Simulation summary

melt-quenched amorphous HfO$_{2}$–Al$_{2}$O$_{3}$–Y$_{2}$O$_{3}$ (55.1 mol% HfO$_{2}$, 26.8 mol% Al$_{2}$O$_{3}$, 18.1 mol% Y$_{2}$O$_{3}$); r²SCAN with HSE06's shift (remark: a learned potential made the glass); theoretical optical gap E$_{opt}$ from Tauc extrapolation: 5.71 eV; optical constant n at 633 nm: 1.937
amorphous Si oxynitride with 65% N; r²SCAN with HSE06's shift (remark: a learned potential made the glass); theoretical optical gap E$_{opt}$ from Tauc extrapolation: 5.15 eV; optical constant n at 633 nm: 1.840
amorphous Al59Sc41 oxide; r²SCAN with HSE06's shift (remark: a learned potential made the glass); theoretical optical gap E$_{opt}$ from Tauc extrapolation: 5.75 eV; optical constant n at 633 nm: 1.861
melt-quenched amorphous La$_{0.61}$Hf$_{0.39}$O$_{1.07}$N$_{0.42}$; r²SCAN (remark: a learned potential made the glass); ε$_{s}$: 24.9
melt-quenched amorphous Si$_{0.45}$B$_{0.36}$Al$_{0.19}$O$_{0.77}$N$_{0.63}$; r²SCAN (remark: a learned potential made the glass); ε$_{s}$: 6.57
melt-quenched amorphous Hf$_{0.58}$Sr$_{0.42}$O$_{0.87}$N$_{0.47}$; r²SCAN+rVV10 (remark: a learned potential made the glass); material density: 7.280 g/cm3; elastic modulus (E): 98.7 GPa; average cation coordination number: 5.71; average nearest-neighbor bond length: 2.324 Å; ΔE$_{form}$: -2.79 eV atom⁻¹
melt-quenched amorphous S$_{59}$As$_{27}$Ge$_{14}$; a learned potential; mass density ρ$_{m}$: 2.852 g/cm3; total atomic number density: 34.83 atoms/nm³; mean coordination number ⟨r⟩: 2.555
melt-quenched amorphous SiO$_{2}$–B$_{2}$O$_{3}$–Al$_{2}$O$_{3}$–TiO$_{2}$ (67.5 mol% SiO$_{2}$, 10.1 mol% B$_{2}$O$_{3}$, 8.3 mol% Al$_{2}$O$_{3}$, 14.2 mol% TiO$_{2}$); r²SCAN (remark: a learned potential made the glass); ε$_{s}$: 4.59
melt-quenched amorphous Te$_{45}$Sb$_{22}$Ge$_{17}$Si$_{16}$; r²SCAN with HSE06's shift (remark: a learned potential made the glass); optical constant n at 1550 nm: 4.344
melt-quenched amorphous Te$_{53}$Ge$_{27}$As$_{20}$; r²SCAN (remark: a learned potential made the glass); ε$_{s}$: 25.4
melt-quenched amorphous SiO$_{2}$–La$_{2}$O$_{3}$ (80.2 mol% SiO$_{2}$, 19.8 mol% La$_{2}$O$_{3}$); r²SCAN with HSE06's shift (remark: a learned potential made the glass); optical constant n at 633 nm: 1.702
amorphous Ge21Sb13Te45S21; r²SCAN+rVV10 (remark: a learned potential made the glass); material density: 4.905 g/cm3; elastic modulus (E): 20.3 GPa; mean coordination: 2.58; average nearest-neighbor bond length: 2.592 Å; ΔE$_{form}$: -0.0551 eV atom⁻¹